With r2SCAN+rVV10, we obtain for diethylzinc adsorbed on a full inhibitor layer of aniline (bound by aniline → C6H6N* + ½ H2; 2.6 per nm²), less one molecule per cell, on clean Mo(110) (surface cell area 1.54 nm²) a closest C···Mo contact, C of the molecule to Mo of the surface of 2.57 Å, a closest Zn···Mo contact, Zn of the molecule to Mo of the surface of 2.59 Å, a z-position of the precursor Zn relative to the top heavy atom of the undisturbed layer of -0.2 Å and a net Bader charge of the adsorbed molecule of -0.52 e.